First-principles data

Si(001)-2×1 without spectator adsorbates, band of the Si-Cl stretch of Cl bonded to Si (mixed with the motion of the slab's own bonds; one mode per cell) at the reacting site before the step Cl* + H* → HCl(g) (at the two atoms of one dimer (Si-Cl and Si-H)), 2.4 nm² surface cell | PBEsol (remark: not checked against measurements; rough, from few k-points) | in-plane IR intensity per cell (x + y) 57 km/mol
amorphous SiO2 surface model (OH coverage = 4.1 nm⁻²), band of the bend of OH bonded to Si (the lower in wavenumber of 2 such; one mode per cell) at the reacting site before the step O-H* + O-Hf(C5H5)(NMe2)2* → (O)2Hf(C5H5)(NMe2)* + HNMe2 (earlier: HfCp(NMe2)3 binds at O-H and loses NMe2 as HNMe2), 1.5 nm² surface cell | r²SCAN+rVV10 (remark: not checked against measurements; one small patch, and a learned potential made the glass) | IR intensity per cell with the field normal to the surface 3.6 km/mol
β-Si3N4(0001) with 6.0 NH2/nm² and 6.0 NH/nm², band of the Mo-C stretch of C bonded to Mo and O (the higher in wavenumber of 2 such; one mode per cell) at the reacting site after the step Mo(CO)6 → Mo(CO)5* + CO, 1.5 nm² surface cell | rev-vdW-DF2 (remark: not checked against measurements; the product may have lower forms) | IR intensity per cell with the field normal to the surface 0.1 km/mol
adsorbate-free monoclinic HfO2(-111), band of the Mo-O stretch of O bonded to two Hf and Mo (one mode per cell) at the reacting site after the step MoO2Cl2 → MoO2Cl* + Cl*, 1.3 nm² surface cell | rev-vdW-DF2 (remark: not checked against measurements; the product may have lower forms) | IR intensity per cell with the field normal to the surface 38 km/mol
hydroxylated α-Al2O3(0001) slab bearing 15.3 bridging OH per square nanometer of surface, band of the bend of OH bonded to two Al (mixed with the bend of OH bonded to two Al and Hf; the 2nd highest in wavenumber of 4 such; 2 modes per cell) at the reacting site after the step O-H* + O-HfCl3* → (O)2HfCl2* + HCl (earlier: HfCl4 binds at O-H and loses Cl as HCl), 1.4 nm² surface cell | rev-vdW-DF2 (remark: not checked against measurements; the product may have lower forms) | IR intensity per cell with the field normal to the surface 33 km/mol